{"formula": "L12 FePd₃", "case": "+4.5% biaxial strain parallel to (110), zero out-of-plane strain", "measured": "unstrained FePd3 (ordered, Pm-3m): ordered moment = 3.1 μB (for Fe)", "xc": "WC", "density of states within about 0.2 eV of the Fermi level [states/eV per atom]": 0.914, "mean Fermi velocity [10⁵ m/s]": 2.881, "spin polarisation near the Fermi level [%]": -48.80, "largest spin moment on one atom [μB]": 3.390}
{"formula": "B33 ZrNi", "sg": "Cmcm, orthorhombic", "xc": "PBEsol", "density of states within about 0.2 eV of the Fermi level [states/eV per atom]": 0.704, "mean Fermi velocity [10⁵ m/s]": 3.106, "shear modulus (Hill average) [GPa]": 35.35, "Young's modulus (Hill average) [GPa]": 98.34, "Poisson's ratio (Hill average)": 0.391, "longitudinal speed of sound in a polycrystal [km/s]": 5.064}
{"formula": "TiAlC", "sg": "P4/nmm", "xc": "LAK", "density of states within about 0.2 eV of the Fermi level [states/eV per atom]": 0.445}
{"formula": "Mg2HfGeSe6", "sg": "R3", "xc": "LDA", "density of states within about 0.2 eV of the Fermi level [states/eV per atom]": 0.146}